First-principles data

When SrLaRu2O6 (Pmn2_1) is calculated with DFT (r2SCAN), the total magnetic moment per atom is 0.30 μB/atom.

We ran DFT (r2SCAN) on perovskite-type LaRh3B and found that its total magnetic moment per atom is 0.11 μB/atom.

We ran r²SCAN+U on NaNi2O4 (Pc) and found that its total magnetic moment per atom is 0.00 μB/atom.

We ran r²SCAN+U on VOF2 (P2) and found that its total magnetic moment per atom is 0.00 μB/atom.